Task: estimate the r²SCAN result for the CsCl-type rhodium aluminide(211) surface.
Answer: electron work function 4.64 eV

Task: estimate the r²SCAN result for the Ag6Al2Ta(109) surface in No. 139.
Answer: electron work function 4.50 eV

Task: estimate the r2SCAN+rVV10 result for the BaN5W4(110) surface in No. 123.
Answer: electron work function 3.92 eV

Task: estimate the r²SCAN result for the FeSbZr(210) surface in No. 216.
Answer: electron work function 3.72 eV

Q: What does vdW-DF-cx give for the Nb2Se(001) surface in No. 129?
A: The electron work function is 4.11 eV.

Task: estimate the GGA-PBEsol result for the N2NbTi(10-17) surface in No. 166.
Answer: electron work function 2.82 eV

Task: estimate the r²SCAN result for the (010) surface of NbFeSn in Pnma.
Answer: electron work function 4.34 eV

Task: estimate the r²SCAN result for the AgPt3Sn4(10-12) surface in No. 164.
Answer: electron work function 4.52 eV

Q: What does r2SCAN+rVV10 give for the Ba2Bi(001) surface in No. 139?
A: The electron work function is 1.74 eV.

Task: estimate the r²SCAN result for the AlCoGa2(001) surface in No. 63.
Answer: electron work function 4.14 eV

Task: estimate the r²SCAN result for the C6Nb5Sc(131) surface in No. 12.
Answer: electron work function 3.50 eV

Task: estimate the r²SCAN result for the GaIr(31-1) surface in No. 12.
Answer: electron work function 4.90 eV

Task: estimate the r²SCAN result for the B4Pd7(20-1) surface in No. 15.
Answer: electron work function 4.60 eV

Task: estimate the r²SCAN result for the N3TaTi2(10-18) surface in No. 194.
Answer: electron work function 3.55 eV

Q: What does r²SCAN give for the (11-21) surface of Mo5Ga in P-3m1?
A: The electron work function is 4.22 eV.

Task: estimate the r2SCAN+D4 result for the (11-22) surface of ScSe2 in P-3m1.
Answer: electron work function 5.46 eV